First-principles data

With r²SCAN+rVV10, we obtain for interstitial Cl in orthorhombic Sb2Se3 in Pnma (remark: the guest may have taken a host atom's site) a Bader charge of the Cl atom in charge state +3 of -0.61 e and a Bader charge of the Cl atom in charge state +1 of -0.64 e.